Computed values

We ran r²SCAN on AgSe2 (space group Pnnm) and found that its intraband plasma frequency is 4.59 eV, its root mean square (RMS) electron velocity on the Fermi surface is 6.56 ×10⁵ m/s, its ρ·λ is 15.7 ×10⁻¹⁶ Ω m², its ħω_p,min is 4.17 eV, its plasma frequency along the direction where it is highest is 5.11 eV and its product of bulk resistivity and mean free path (ρ0λ) along the optimal axis is 13.0 ×10⁻¹⁶ Ω m².